Simulation summary

SCAN predicts that Sc₃Al₂InN₆ in Cm, No. 8 has a mean electron mass of 0.46 m_e.
GGA-PBEsol gives Al₆PSb₄As in Pm, No. 6 a mean electron mass of 0.16 m_e.
r²SCAN gives ordered Rb₀.₅Na₀.₅O in Pmmn, No. 59 a mean electron mass of 0.88 m_e.
GGA-PBEsol gives KLiNb2O6 in C2 (remark: doubtful) a mean electron mass of 2.76 m_e.
LDA gives BaSr₂Ti₃O₉ in P3m1, No. 156 a mean electron mass of 0.92 m_e.
PW91 predicts that KLaTi₂O₆ in Fm3̄m, No. 225 has a mean electron mass of 0.59 m_e.
r2SCAN+D3(BJ) predicts that a sheet of Zr2SSe3 in Cm (2 layers) has a mean electron mass of 0.45 m_e.
vdW-DF predicts that a nanosheet of SnPtS₄ in C2/m, No. 12 (1 layer) has a mean electron mass of 0.60 m_e.